Q: What does DFT (r2SCAN) give for a neutral v_Mg center (14-fold site) in monoclinic Ag5 Mg6 Sn1 (C2/m) (periodic cell with 24 atoms) (remark: doubtful: the result may have an error that comes from the set-up or the analysis)?
A: The mean outward relaxation of the nearest neighbours around the defect is -0.103 angstrom.

Q: What does SCAN give for a S_P center (next to 6 Hf and 3 Os) in trigonal Hf1 Os1 P1 (P31m) (site fraction 1/9) (remark: doubtful: it includes the strain energy of another functional's geometry)?
A: The energy of substitution is 1.25 eV.

Q: What does DFT-PBEsol give for As substituting for P (8-fold site) in K2P3 (Fmmm) (8.33% As)?
A: The computed energy of the lowest unoccupied state relative to the highest occupied state is 0.533 eV.

Task: estimate the hybrid DFT (HSE06) result for a Pt_Si center in pyrite-type SiN2 (site fraction 1/8).
Answer: computed widest gap in the density of states around E_F 4.855 eV and computed energy of the lowest unoccupied state relative to the highest occupied state 4.855 eV

Q: What does HISS give for trigonal Al1 As1 In5 N5 (P3m1)?
A: The computed energy of the lowest unoccupied state relative to the highest occupied state is 0.000 eV.

Q: What does DFT-PBEsol give for a Nb_V center in L10 VIr (site fraction 1/16)?
A: The energy of substitution is 0.05 eV.

As measured, Al2 O3 (sapphire, R-3c) has a band gap of 9.0 eV.
Q: What does HSEsol give for hexagonal Al2 O3 (P63/mmc)?
A: The computed energy gap is 6.15 eV.

Task: estimate the DFT-PBEsol result for a (100)-oriented tetragonal Co2 Pt1 Si2 surface (P4/mbm) (16.5 Å thick film) (remark: doubtful: a missing or small moment may come from starting with too little spin, or none).
Answer: work function φ 4.94 eV

Experimentally, undoped SiC (15R, R3m) has a band gap of 3.0 eV (indirect).
Q: What does PBE0 give for a Sn_Si center (site 3 of 5) in 15R-SiC (site fraction 1/20)?
A: The computed widest gap in the density of states around E_F is 3.419 eV and the computed energy of the lowest unoccupied state relative to the highest occupied state is 3.419 eV.

Q: What does r2SCAN+D3(BJ)-ATM give for the (11-20) surface of InAl3As2Sb2 (R3m) (10.6 Å film)?
A: The ionization potential is 5.16 eV.

Q: What does HISS give for a (101)-oriented tetragonal Al4 Hf1 Ti2 surface (I4/mmm) (8.3 Å thick film)?
A: The work function φ is 4.46 eV.

Q: What does DFT (r2SCAN) give for a P_Si center in GSO (Gd2SiO5) (site fraction 1/4)?
A: The total spin magnetic moment of the cell is 55 μ_B and the largest on-site spin moment is 6.865 μ_B.

Task: estimate the rVV10 result for a Sb_P center in filled skutterudite YRu4P12 (site fraction 1/24) (remark: doubtful: the average over energy may be far from the value at the Fermi level itself, and can even change the other way).
Answer: density of states within about 0.4 eV of the Fermi energy 0.184 states/eV per atom

Task: estimate the hybrid DFT (HSE06) result for a neutral O_i center in orthorhombic Fr1 H1 O1 (Cmc21) (periodic cell with 36 atoms) (remark: doubtful).
Answer: computed widest gap in the density of states around E_F 2.252 eV

Q: What does r2SCAN+D3(BJ) give for monoclinic Pt3 S5 Te1 (Cm)?
A: The average distance from S to its 3 nearest neighbors is 2.407 angstrom.

Task: estimate the MGGAC result for a (001)-oriented orthorhombic Ag1 Cu1 F3 surface (Pnma) (11.0 Å thick film).
Answer: largest on-site spin moment 0.820 μ_B